PBEsol predicts that a neutral Ga-on-Al antisite (site 3 of 3) in GaAl3N4 (Cc) (32-atom cell, from the pure elements) has a defect formation enthalpy ΔHf of 1.7 eV.
LDA predicts that the (10-10) surface of CaLa2Te3 (P-3m1) (11.7 Å film) has a density of states N(E) averaged over approximately EF ± 0.2 eV of 0.826 states/eV per atom.